hexagonal lithium iodate | r2SCAN meta-GGA | powder SHG coefficient 7.77 pm/V | maximum SHG coefficient d for parallel pump and harmonic polarizations 9.34 pm/V | Miller's ratio 0.537 pm/V
orthorhombic TlAgTeO$_{3}$ (Iba2, no. 45) | r2SCAN meta-GGA | powder SHG coefficient 5.32 pm/V | maximum SHG coefficient d for parallel pump and harmonic polarizations 8.46 pm/V | Miller's ratio 0.062 pm/V
monoclinic Cu$_{2}$ZnSiSe$_{3}$S (Cm, no. 8) | r2SCAN meta-GGA | powder SHG coefficient 16.1 pm/V | maximum SHG coefficient d for parallel pump and harmonic polarizations 26.6 pm/V | Miller's ratio 0.049 pm/V
trigonal BaAgRhF$_{6}$ (P312, no. 149) | r2SCAN meta-GGA | powder SHG coefficient 1.04 pm/V | maximum SHG coefficient d for parallel pump and harmonic polarizations 1.50 pm/V | Miller's ratio 0.285 pm/V
orthorhombic Al$_{5}$P$_{3}$Se$_{3}$ (Pmm2, no. 25) | r2SCAN meta-GGA | powder SHG coefficient 12.5 pm/V | maximum SHG coefficient d for parallel pump and harmonic polarizations 17.5 pm/V | Miller's ratio 0.081 pm/V
orthorhombic BiAlO$_{3}$ (Pmc2$_{1}$, no. 26) | r2SCAN meta-GGA | powder SHG coefficient 6.37 pm/V | maximum SHG coefficient d for parallel pump and harmonic polarizations 10.9 pm/V | Miller's ratio 0.095 pm/V
tetragonal CaAgRhF$_{6}$ (P4$_{2}$nm, no. 102) | r2SCAN meta-GGA | powder SHG coefficient 11.2 pm/V | maximum SHG coefficient d for parallel pump and harmonic polarizations 13.1 pm/V | Miller's ratio 1.710 pm/V
trigonal ordered Ge$_{0.5}$Si$_{0.5}$O$_{2}$ (P3$_{1}$21, no. 152) | r2SCAN meta-GGA | powder SHG coefficient 0.64 pm/V | maximum SHG coefficient d for parallel pump and harmonic polarizations 0.92 pm/V | Miller's ratio 0.147 pm/V
tetragonal IrTaO$_{4}$ (I4$_{1}$md, no. 109) | r2SCAN meta-GGA | powder SHG coefficient 35.8 pm/V | maximum SHG coefficient d for parallel pump and harmonic polarizations 42.5 pm/V | Miller's ratio 0.114 pm/V
trigonal MgInAlF$_{6}$ (P312, no. 149) | r2SCAN meta-GGA | powder SHG coefficient 0.27 pm/V | maximum SHG coefficient d for parallel pump and harmonic polarizations 0.39 pm/V | Miller's ratio 0.115 pm/V
orthorhombic gallium sesquitelluride (Imm2, no. 44) | r2SCAN meta-GGA | powder SHG coefficient 166 pm/V | maximum SHG coefficient d for parallel pump and harmonic polarizations 293 pm/V | Miller's ratio 0.256 pm/V
tetragonal strontium hexafluorophosphate (P$\bar{4}$m2, no. 115) | r2SCAN meta-GGA | powder SHG coefficient 0.23 pm/V | maximum SHG coefficient d for parallel pump and harmonic polarizations 0.32 pm/V | Miller's ratio 0.411 pm/V
Al2CO (Pna21) | r2SCAN meta-GGA | powder SHG coefficient 1.52 pm/V | maximum SHG coefficient d for parallel pump and harmonic polarizations 3.04 pm/V | Miller's ratio 0.025 pm/V
tetragonal ordered AlSb$_{0.5}$P$_{0.5}$ (I$\bar{4}$2d, no. 122) | r2SCAN meta-GGA | powder SHG coefficient 24.4 pm/V | maximum SHG coefficient d for parallel pump and harmonic polarizations 33.4 pm/V | Miller's ratio 0.047 pm/V
Ag2CuPS4 (I-4) | r2SCAN meta-GGA | powder SHG coefficient 25.5 pm/V | maximum SHG coefficient d for parallel pump and harmonic polarizations 34.9 pm/V | Miller's ratio 0.100 pm/V
orthorhombic CaSi$_{6}$N$_{8}$ (Imm2, no. 44) | r2SCAN meta-GGA | powder SHG coefficient 1.47 pm/V | maximum SHG coefficient d for parallel pump and harmonic polarizations 2.70 pm/V | Miller's ratio 0.042 pm/V